Calculated properties

r2SCAN shifted to the HSE06 gap predicts that Al2GeSe4 in Cccm has a long-wavelength refractive index of 2.98, a clamped-ion dielectric permittivity ε(∞) of 8.90, a 589 nm refractive index of 3.49, a birefringence in the long-wavelength limit of 0.190, a birefringence at 589 nm of 0.451 and a direct absorption edge (α = 1 μm⁻¹) of 2.38 eV.
r2SCAN+U shifted to the HSE06 gap predicts that O6 Tl1 U2 in No. 74 has a long-wavelength refractive index of 2.03, a clamped-ion dielectric permittivity ε(∞) of 4.12, a 589 nm refractive index of 2.10, a birefringence in the long-wavelength limit of 0.025, a birefringence at 589 nm of 0.030 and a νd of 21.
r2SCAN+rVV10 shifted to the HSE06 gap gives Br5 Er1 Tl2 in No. 15 a long-wavelength refractive index of 2.06, a clamped-ion dielectric permittivity ε(∞) of 4.23, a 589 nm refractive index of 2.13, a birefringence in the long-wavelength limit of 0.033, a birefringence at 589 nm of 0.041 and a νd of 20.
r2SCAN+rVV10 shifted to the HSE06 gap gives Pd1 Sn1 Te3 in No. 12 a long-wavelength refractive index of 3.69, a clamped-ion dielectric permittivity ε(∞) of 13.6, a 589 nm refractive index of 4.28, a birefringence in the long-wavelength limit of 0.406, a birefringence at 589 nm of 1.288 and a direct absorption edge (α = 1 μm⁻¹) of 1.09 eV.
r2SCAN+rVV10 shifted to the HSE06 gap gives Ce1 Cl6 Pd1 in No. 2 a long-wavelength refractive index of 2.22, a clamped-ion dielectric permittivity ε(∞) of 4.93, a 589 nm refractive index of 2.72, a birefringence in the long-wavelength limit of 0.232, a birefringence at 589 nm of 0.371 and a direct absorption edge (α = 1 μm⁻¹) of 2.01 eV.
r2SCAN shifted to the HSE06 gap predicts that Sr2FeH6 in Fm-3m has a long-wavelength refractive index of 1.91, a clamped-ion dielectric permittivity ε(∞) of 3.64, a 589 nm refractive index of 1.95, a νd of 34, a direct absorption edge (α = 1 μm⁻¹) of 4.16 eV and a theoretical E_onset − Eg of 0.43 eV.
r2SCAN+rVV10 shifted to the HSE06 gap gives Au1 Br1 Fr2 in No. 166 a long-wavelength refractive index of 1.91, a clamped-ion dielectric permittivity ε(∞) of 3.64, a 589 nm refractive index of 2.00, a birefringence in the long-wavelength limit of 0.002, a birefringence at 589 nm of 0.007 and a νd of 12.
r2SCAN shifted to the HSE06 gap gives RbKUO4 in I4mm a long-wavelength refractive index of 1.84, a clamped-ion dielectric permittivity ε(∞) of 3.38, a 589 nm refractive index of 1.88, a birefringence in the long-wavelength limit of 0.020, a birefringence at 589 nm of 0.004 and a νd of 28.
r2SCAN+rVV10 shifted to the HSE06 gap predicts that TlAcGeS4 in P21/m has a long-wavelength refractive index of 2.40, a clamped-ion dielectric permittivity ε(∞) of 5.76, a 589 nm refractive index of 2.52, a birefringence in the long-wavelength limit of 0.070, a birefringence at 589 nm of 0.082 and a νd of 16.
r2SCAN+U shifted to the HSE06 gap predicts that Co1 Na2 Ni2 O6 in No. 12 has a long-wavelength refractive index of 2.34, a clamped-ion dielectric permittivity ε(∞) of 5.47, a 589 nm refractive index of 2.59, a birefringence in the long-wavelength limit of 0.615, a birefringence at 589 nm of 0.882 and a direct absorption edge (α = 1 μm⁻¹) of 2.41 eV.
r2SCAN shifted to the HSE06 gap predicts that B12 Br1 H12 Rb3 in No. 166 has a long-wavelength refractive index of 1.76, a clamped-ion dielectric permittivity ε(∞) of 3.08, a 589 nm refractive index of 1.78, a birefringence in the long-wavelength limit of 0.006, a birefringence at 589 nm of 0.006 and a νd of 42.
r2SCAN+rVV10 shifted to the HSE06 gap gives Cl6 Os1 Sr1 in No. 166 a long-wavelength refractive index of 2.12, a clamped-ion dielectric permittivity ε(∞) of 4.48, a 589 nm refractive index of 2.28, a birefringence in the long-wavelength limit of 0.067, a birefringence at 589 nm of 0.049 and a direct absorption edge (α = 1 μm⁻¹) of 1.76 eV.
r2SCAN shifted to the HSE06 gap + SOC gives Tl2AsCl5 in I4mm a long-wavelength refractive index of 2.11, a clamped-ion dielectric permittivity ε(∞) of 4.46, a 589 nm refractive index of 2.20, a birefringence in the long-wavelength limit of 0.143, a birefringence at 589 nm of 0.173 and a νd of 17.
r2SCAN shifted to the HSE06 gap predicts that K1 Mn1 S3 Ti1 in No. 2 has a long-wavelength refractive index of 2.56, a clamped-ion dielectric permittivity ε(∞) of 6.57, a 589 nm refractive index of 3.04, a birefringence in the long-wavelength limit of 0.562, a birefringence at 589 nm of 1.668 and a direct absorption edge (α = 1 μm⁻¹) of 1.81 eV.
r2SCAN shifted to the HSE06 gap predicts that Ca6 O1 Sn2 in No. 225 has a long-wavelength refractive index of 3.87, a clamped-ion dielectric permittivity ε(∞) of 15.0, a 589 nm refractive index of 3.44, a direct absorption edge (α = 1 μm⁻¹) of 0.79 eV, a theoretical E_onset − Eg of 0.14 eV and a direct absorption edge (α = 10 μm⁻¹) of 1.13 eV.
r2SCAN shifted to the HSE06 gap predicts that yttrium oxyfluoride in No. 62 has a long-wavelength refractive index of 1.78, a clamped-ion dielectric permittivity ε(∞) of 3.16, a 589 nm refractive index of 1.80, a birefringence in the long-wavelength limit of 0.035, a birefringence at 589 nm of 0.037 and a νd of 58. When YOF (orthorhombic) is measured, the refractive index is 1.76 (at 589 nm).
r2SCAN+rVV10 shifted to the HSE06 gap predicts that Hg1 O4 U1 in No. 65 has a long-wavelength refractive index of 2.12, a clamped-ion dielectric permittivity ε(∞) of 4.50, a 589 nm refractive index of 2.18, a birefringence in the long-wavelength limit of 0.109, a birefringence at 589 nm of 0.101 and a νd of 24.
r2SCAN shifted to the HSE06 gap predicts that Ca3MoN4 in Pnma has a long-wavelength refractive index of 2.46, a clamped-ion dielectric permittivity ε(∞) of 6.06, a 589 nm refractive index of 2.60, a birefringence in the long-wavelength limit of 0.041, a birefringence at 589 nm of 0.053 and a νd of 13.
r2SCAN shifted to the HSE06 gap predicts that Li4NpO5 in I4/m has a long-wavelength refractive index of 1.97, a clamped-ion dielectric permittivity ε(∞) of 3.87, a 589 nm refractive index of 2.01, a birefringence in the long-wavelength limit of 0.105, a birefringence at 589 nm of 0.107 and a νd of 33.
r2SCAN shifted to the HSE06 gap + SOC predicts that Bi1 Cl6 K1 Tl2 in No. 146 has a long-wavelength refractive index of 1.95, a clamped-ion dielectric permittivity ε(∞) of 3.79, a 589 nm refractive index of 2.02, a birefringence in the long-wavelength limit of 0.034, a birefringence at 589 nm of 0.038 and a νd of 16.
r2SCAN+rVV10 shifted to the HSE06 gap predicts that TaC10N2H10Cl4 in No. 12 has a long-wavelength refractive index of 1.94, a clamped-ion dielectric permittivity ε(∞) of 3.77, a 589 nm refractive index of 2.11, a birefringence in the long-wavelength limit of 0.367, a birefringence at 589 nm of 0.793 and a direct absorption edge (α = 1 μm⁻¹) of 1.87 eV.
r2SCAN shifted to the HSE06 gap gives Ge1 Pt1 S1 in No. 198 a long-wavelength refractive index of 3.93, a clamped-ion dielectric permittivity ε(∞) of 15.5, a 589 nm refractive index of 5.46, a direct absorption edge (α = 1 μm⁻¹) of 1.92 eV, a theoretical E_onset − Eg of 0.40 eV and a direct absorption edge (α = 10 μm⁻¹) of 2.04 eV.
r2SCAN+rVV10 shifted to the HSE06 gap predicts that Cl6 K1 Sc1 Zn1 in No. 163 has a long-wavelength refractive index of 1.73, a clamped-ion dielectric permittivity ε(∞) of 2.98, a 589 nm refractive index of 1.76, a birefringence in the long-wavelength limit of 0.025, a birefringence at 589 nm of 0.029 and a νd of 35.
r2SCAN shifted to the HSE06 gap predicts that F6 Hf1 Sr1 in No. 225 has a long-wavelength refractive index of 1.36, a clamped-ion dielectric permittivity ε(∞) of 1.84, a 589 nm refractive index of 1.36, a νd of 88, a direct absorption edge (α = 1 μm⁻¹) of 9.68 eV and a theoretical E_onset − Eg of 0.39 eV.
r2SCAN shifted to the HSE06 gap gives CuInMo2O8 in C2/c a long-wavelength refractive index of 2.99, a clamped-ion dielectric permittivity ε(∞) of 8.91, a 589 nm refractive index of 3.23, a birefringence in the long-wavelength limit of 0.593, a birefringence at 589 nm of 0.609 and a direct absorption edge (α = 1 μm⁻¹) of 1.30 eV.
r2SCAN+rVV10 shifted to the HSE06 gap predicts that Bi1 Ca2 Cd1 Sb1 in No. 36 has a long-wavelength refractive index of 3.52, a clamped-ion dielectric permittivity ε(∞) of 12.4, a 589 nm refractive index of 4.49, a birefringence in the long-wavelength limit of 0.166, a birefringence at 589 nm of 0.448 and a direct absorption edge (α = 1 μm⁻¹) of 0.93 eV.
r2SCAN+U shifted to the HSE06 gap predicts that Mn1 O6 Sc1 W1 in No. 102 has a long-wavelength refractive index of 2.26, a clamped-ion dielectric permittivity ε(∞) of 5.09, a 589 nm refractive index of 2.36, a birefringence in the long-wavelength limit of 0.179, a birefringence at 589 nm of 0.195 and a νd of 14.
r2SCAN+U+rVV10 shifted to the HSE06 gap gives KNa2CrBr6 in R3 a long-wavelength refractive index of 1.81, a clamped-ion dielectric permittivity ε(∞) of 3.29, a 589 nm refractive index of 1.88, a birefringence in the long-wavelength limit of 0.005, a birefringence at 589 nm of 0.007 and a νd of 15.
r2SCAN shifted to the HSE06 gap predicts that Gd1 Ge1 Li1 Ni1 in No. 216 has a long-wavelength refractive index of 4.52, a clamped-ion dielectric permittivity ε(∞) of 20.4, a 589 nm refractive index of 3.72, a direct absorption edge (α = 1 μm⁻¹) of 1.22 eV, a theoretical E_onset − Eg of 0.44 eV and a direct absorption edge (α = 10 μm⁻¹) of 1.27 eV.
r2SCAN shifted to the HSE06 gap gives indium sulphide in No. 12 a long-wavelength refractive index of 2.54, a clamped-ion dielectric permittivity ε(∞) of 6.43, a 589 nm refractive index of 2.77, a birefringence in the long-wavelength limit of 0.030, a birefringence at 589 nm of 0.125 and a direct absorption edge (α = 1 μm⁻¹) of 1.79 eV. Experiment gives In2S3 (I41/amd) an electronic permittivity of 6.5. Experiment gives In2S3 (γ, P-3m1) a refractive index of 3.06 (300 K, As-doped).
r2SCAN shifted to the HSE06 gap predicts that Ca2ZnWN4 in Pmn21 has a long-wavelength refractive index of 2.31, a clamped-ion dielectric permittivity ε(∞) of 5.34, a 589 nm refractive index of 2.41, a birefringence in the long-wavelength limit of 0.089, a birefringence at 589 nm of 0.121 and a νd of 17.
r2SCAN shifted to the HSE06 gap predicts that Ag3 Bi3 S8 Sn1 in No. 166 has a long-wavelength refractive index of 3.42, a clamped-ion dielectric permittivity ε(∞) of 11.7, a 589 nm refractive index of 4.24, a birefringence in the long-wavelength limit of 0.280, a birefringence at 589 nm of 0.475 and a direct absorption edge (α = 1 μm⁻¹) of 1.85 eV.